{"compound": "single Pb atom on freestanding GaS monolayer with one S vacancy in the top S layer", "system": "landing site for approach from below", "method": "r2SCAN+rVV10", "electrons lost by Pb according to Bader charge analysis [e]": 0.65, "Hirshfeld magnetic moment of Pb [Bohr magnetons]": 0.78, "total spin moment M_tot [Bohr magnetons]": 0.0, "d_min(Pb–S) [Å]": 2.77}